First-principles data

NaLiSc2Hf4S12 in C2/m by r2SCANh → net magnetization 0.00 μB/atom
RaSrTi2O6 in Pm-3m by r2SCAN+rVV10 → net magnetization 0.00 μB/atom
Ba₆V₃SbO₁₆ in No. 160 by r2SCAN → net magnetization 0.00 μB/atom
Pb₃CdI₈ in No. 166 by r2SCAN+rVV10 → net magnetization 0.00 μB/atom
Th₂CuAu₃ in No. 191 by r2SCAN → net magnetization 0.00 μB/atom
Ni(NO₃)₂ in No. 205 by r2SCAN+U+rVV10 (remark: the magnetic order is undecided) → net magnetization 0.22 μB/atom
ScPt₅Bi₂ in No. 139 by PBEsol → net magnetization 0.00 μB/atom
Li₂TeO₄ in No. 60 by r2SCAN+rVV10 → net magnetization 0.00 μB/atom
Zn₃Ga₆Al₄Ge₃P₁₆ in No. 218 by r2SCAN+rVV10 → net magnetization 0.00 μB/atom
BeAl₂O₄ in No. 62 by r2SCAN → net magnetization 0.00 μB/atom
Pr₇Ni₂₉Ru₆ in No. 174 by r2SCAN (remark: 4f moments left out) → net magnetization 0.40 μB/atom
NaHg in No. 221 by r2SCAN → net magnetization 0.00 μB/atom
ZnNiP2S6 in C2 by r2SCAN+rVV10 → net magnetization 0.00 μB/atom
CsHfReN₄ in No. 166 by r2SCAN+rVV10 → net magnetization 0.00 μB/atom
KBaB₆Se in No. 20 by r2SCAN → net magnetization 0.00 μB/atom
Nb₆Ni₁₆Ge₃As₄ in No. 139 by r2SCAN → net magnetization 0.00 μB/atom